First-principles data

1. diamond cubic Si (Fd-3m), B on Si's site next to S on Si's site, charge +1, C3v symmetry, local vibrational mode: the only one, 2-fold degenerate: HSE06 at r2SCAN's lattice ω_harm (64-site cell, 1 k-point) 702 1/cm
2. beta-silicon nitride, Ga on the Si site (GaSi), charge 0, spin 1/2, about Cs symmetry, nucleus: Si with 4 N at 1.72 to 1.74 Å, 4.22 Å from the atom with the most spin, mean of 2 alike: DD-PBE0 on HSE06 geometries (remark: the isotropic part lacks core polarization) ²⁹Si isotropic hyperfine coupling constant 1.33 MHz, anisotropic ²⁹Si hyperfine constant b (A∥ = a + 2b) -0.18 MHz
3. single Ru adatom on one pseudomorphic layer of Mo grown on W(110): transition-state theory on RPBE with r2SCAN+rVV10's prefactor (remark: not checked against measurements; the added element's arrangement is assumed) jump rate per path along the easiest diffusion direction at 25 °C 4.2 s⁻¹, jump rate per path along the easiest diffusion direction at 100 °C 920 s⁻¹, jump rate per path along the easiest diffusion direction at 250 °C 430000 s⁻¹, jump rate per path along the easiest diffusion direction at 400 °C 1.3e+07 s⁻¹
4. clean Ru(0001) surface, reaction Hf(NEtMe)4 → Hf(NEtMe)3* + NEtMe* (Hf(NEtMe)4 = tetrakis(ethylmethylamido)hafnium), simulation cell cross-section 1.01 nm²: RPBE//r2SCAN+rVV10 (remark: not checked against measurements) energy of the adsorbed products relative to the separated reactants 1.78 eV
5. Al₃Zr (zirconium trialuminide) (I4/mmm), antisite mixing between the sublattices, D0₂₃-type, degree of long-range order 0.00 on a scale from 0 (random) to 1 (ordered), no phonons, directionally averaged: r2SCAN + Kubo-Greenwood on PBEsol geometries (remark: not checked against measurements; the lattice partly rebuilt itself on relaxing; a cell changed shape, which a film might not allow) residual (zero-temperature) resistivity 134 μΩ cm
6. gas-phase reaction Sc(tfac)3 → Sc(tfac)2 + tfac, tfac: trifluoroacetylacetonato: PBE0-D3(BJ) minimum Sc-O distance to the leaving ligand in the reactant 2.088 angstrom, r_max(Sc–O), leaving ligand, reactant 2.092 angstrom, total Wiberg-Mayer bond index to the leaving ligand 0.84, q_Bader(leaving ligand) in the reactant -0.75 e, ΔE_elec for dissociation into unrelaxed fragments 596 kJ mol⁻¹
7. dried a-SiO₂ substrate with strained Si exposed at the surface and free OH at 1.4 groups/nm², reaction O-H* + PH3 → O-PH2* + H2, simulation cell cross-section 1.45 nm²: optB88-vdW//r2SCAN+rVV10 (remark: r2SCAN+rVV10 missed its lab check on barriers; one patch of a glass that a learned potential made; other bonds change too; the slab has a lower form) barrier height measured from the adsorbed state 3.09 eV, transition-state energy referenced to the reactants at infinite separation 2.42 eV
8. H₂O₂/β-Ga₂O₃(010) (clean surface), intact molecule, surface coverage 0.73 nm^-2: HSE06-D3//r2SCAN+rVV10 (remark: the surface is metastable, as it has a lower form; at best metastable, as a reacted form is lower in r2SCAN+rVV10) E_slab+ads − E_slab − E_ads,free -2.15 eV
9. a-Al₂O₃ with a surface OH coverage of 7.2 per nm², reaction Mo(CO)6 → Mo(CO)5* + CO at a full inhibitor layer of benzenethiol (bound by PhSH + OH* → C6H5S* + H2O; 2.7 per nm²), simulation cell cross-section 1.11 nm²: r2SCAN+rVV10 (remark: an unconfirmed saddle; one patch of a glass that a learned potential made; the slab has a lower form) Bader charge of the reacting O atom at the transition state -1.67 e, Bader charge of the reacting Mo atom at the transition state 1.47 e, Bader charge of the reacting C atom at the transition state 1.05 e
10. gas-phase dissociative electron attachment e⁻ + YH(OEt)2 → YH(OEt)⁻ + OEt: PBE0-D3(BJ)//ωB97X-D3(BJ) (remark: not checked against measurements; a structure keeps a stray imaginary mode) minimum energy thermochemically required for the reaction at 0 K 3.95 eV
11. one added water molecule (whole or as two hydroxyls) in amorphous In-Ga oxide (In:Ga = 1:2), at a site beside a void where it rests at charge 0 as two hydroxyls, with O bonded to Ga at 1.85 Å, Ga at 2.02 Å, and O bonded to Ga at 1.84 Å, Ga at 1.87 Å, Fermi level at the conduction band minimum, against water vapour: HSE06 (relaxed in HSE06) (remark: a learned potential made the glass; not checked against measurements, and a related check on crystals missed; without dispersion; one site in one model) defect formation energy, q = 0 -1.55 eV
12. amorphous InGaZnO4, Zn atom (bonded to 4 O; 2.38 Å from the defect) at interstitial H (charge -1; as a hydroxyl; nearest metals Zn at 2.4 Å, Zn at 2.4 Å, Zn at 2.4 Å, Zn at 2.9 Å and Zn at 3.0 Å): LAK on r2SCAN geometries (remark: such values missed their lab check; a learned potential made the glass; metals trap two of the electrons, and in HSE06 such forms are almost never as stable as charge +1; includes a lasting rearrangement of the glass) C_Q(⁶⁷Zn) -26.1 MHz